Computed values

Task: estimate the PBE+U result for Sr4Cr6MoO16 (space group #5).
Answer: mean atomic volume 18.1 Å^3/atom

Q: What does PBE give for cubic gallium monophosphide?
A: The ε(0) is 12.9.
In experiments on it, the static permittivity is 10.75.

Task: estimate the MACE-MPA-0 (machine-learned potential) result for Sr2SbNbTe6 (space group P-3m1).
Answer: ΔEf -0.65 eV per atom

Q: What does PBE give for Li2Fe3TeO8 (space group #186) (ε_biax = +4.5% in the (0001) plane) (remark: doubtful)?
A: The density of states within about 0.4 eV of the Fermi energy is 0.455 states/eV per atom and the spin polarisation near the Fermi level is -50.88 %.